DFT (PBEsol) gives Ga6NP5 in P3m1 ((0001) biaxial strain, ε = -0.5%) an energy relative to the unstrained cell of 0.762 meV/atom and a mean in-plane stress, positive in tension of -1.020 GPa. r2SCAN meta-GGA predicts that RbKH2S2O6 in P1 (+3% uniaxial strain along [001], other dimensions held) has an energy relative to the unstrained cell of 0.599 meV/atom and a uniaxial stress, positive in tension of 0.863 GPa. rSCAN gives elpasolite Cs2NaYBr6 ((001) biaxial strain, ε = +0.8%) an energy relative to the unstrained cell of 0.490 meV/atom and a mean in-plane stress, positive in tension of 0.319 GPa. PET-MAD-S 1.6 (machine-learned potential) gives Ti8Fe6IrPt in I4/mmm (-3% biaxial strain in the (110) plane) an energy relative to the unstrained cell of 22.07 meV/atom and a mean in-plane stress, positive in tension of -8.242 GPa. DFT (PBEsol) gives Te in P3121 (+1.2% [0001] uniaxial strain) (remark: doubtful: it relaxed to a cell whose proportions differ from the given one's by over 8%) an energy relative to the unstrained cell of 0.814 meV/atom and a uniaxial stress, positive in tension of 0.700 GPa. r2SCAN meta-GGA gives Y2In4O9 in Cm (+1% biaxial strain in the (001) plane) an energy relative to the unstrained cell of 2.080 meV/atom and a mean in-plane stress, positive in tension of 2.849 GPa. DFT (PBEsol) predicts that PdSn3 in Cmce (biaxially strained by +3% in the (100) plane, cell otherwise fixed) (remark: doubtful) has an energy relative to the unstrained cell of 21.64 meV/atom. rev-vdW-DF2 gives ZrMo3S8 in Imm2 (+2% biaxial strain in the (010) plane, other dimensions held) an energy relative to the unstrained cell of 10.39 meV/atom and a mean in-plane stress, positive in tension of 4.465 GPa. PET-OMAD-S (machine-learned potential) predicts that BaPbTi2O6 in Amm2 (+0.8% [010] uniaxial strain) has an energy relative to the unstrained cell of 0.502 meV/atom and a uniaxial stress, positive in tension of 1.569 GPa. DFT (PBEsol) gives Ta5Pd2 in I4/mmm (+3.6% uniaxial strain along [100], other dimensions held) (remark: doubtful) an energy relative to the unstrained cell of 18.70 meV/atom. MEAM (force field) gives MnCo3 in P63/mmc ((0001) biaxial strain, ε = -2%) an energy relative to the unstrained cell of 9.814 meV/atom and a mean in-plane stress, positive in tension of -7.326 GPa. PET-OMAD-S (machine-learned potential) predicts that BaLa2MgS5 in I4/mcm (+1% [110] uniaxial strain) has an energy relative to the unstrained cell of 0.373 meV/atom and a uniaxial stress, positive in tension of 0.528 GPa. GFN1-xTB (tight binding) gives Al5Ga3P4As4 in P1 (-1.5% [100] uniaxial strain) an energy relative to the unstrained cell of 1.086 meV/atom and a uniaxial stress, positive in tension of -1.299 GPa. DFT-LDA predicts that BaFe2Se4 in I4/m ((001) biaxial strain, ε = +1.5%) (remark: not the ground state; doubtful) has an energy relative to the unstrained cell of 3.665 meV/atom and a mean in-plane stress, positive in tension of 1.467 GPa. rev-vdW-DF2 gives CdSnO2 in Pmn21 (+0.75% [010] uniaxial strain) an energy relative to the unstrained cell of 0.023 meV/atom and a uniaxial stress, positive in tension of 0.276 GPa. PET-OMat-S (machine-learned potential) predicts that Zr8OsRu in P-1 (-1.6% [001] uniaxial strain) has an energy relative to the unstrained cell of 2.511 meV/atom and a uniaxial stress, positive in tension of -2.484 GPa.